Calculated properties

initially bare amorphous Al2O3, after adsorbing 14.4 HF per nm², 1.11 nm² cell by r²SCAN+rVV10 (remark: a rebuilt layer, which a real surface needn't reach; from a provisional projection; one patch of a glass that a learned potential made; the slab may be too thin) => ICOHP before modification, averaged over the intact back bonds between Al and lifted surface O bound to 2 added H -7.42 eV, ICOHP on the modified surface averaged over the intact backbonds to Al neighbors of a raised surface O bearing 2 added H -4.52 eV
H/Al(100) with 25.1 H atoms nm⁻² adsorbed on the originally clean surface, 1.27 nm^2 surface supercell by r²SCAN+rVV10 (remark: a rebuilt layer, which a real surface needn't reach; from a provisional projection) => avg. ICOHP(Al–Al) of intact backbonds before modification (lifted surface Al bound to 5 added H) -2.58 eV, ⟨ICOHP⟩ of intact backbonds to Al after modification (lifted surface Al bound to 5 added H) -0.55 eV
N-covered NiAl(110) at a coverage of 13.0 N atoms/nm², starting from the clean surface, 0.92 nm^2 surface supercell by r²SCAN+rVV10 (remark: a rebuilt layer, which a real surface needn't reach; from a provisional projection) => initial-state average ICOHP of the back bonds to Al left unbroken, for surface Ni that gains 1 added N neighbors -1.34 eV, mean ICOHP of the intact Ni–Al back bonds after modification, for surface Ni bonded to 1 added N -1.26 eV
initially bare RuAl(110), after adsorbing 12.0 I per nm², 1.00 nm² cell by r²SCAN+rVV10 (remark: a rebuilt layer, which a real surface needn't reach; from a provisional projection; r2SCAN+rVV10's magnetism here may be an artefact) => initial-state average ICOHP of the back bonds to Al left unbroken, for surface Ru that gains 1 added I neighbors -1.80 eV, mean ICOHP of the intact Ru–Al back bonds after modification, for surface Ru bonded to 1 added I -1.77 eV